Computed values

Calculations on vanadium at the zinc position in wurtzite zinc(II) oxide (charge +2, spin 1/2, about Cs symmetry, nucleus: V with 4 O at 1.80 to 1.82 Å, part of the defect and with the most spin) with hybrid DFT (HSE06) (remark: transition-metal guests' couplings missed their lab check; the orbital term is left out, and may be large) yield an axial ⁵¹V hyperfine coupling b (A∥ = a + 2b) of -108 MHz.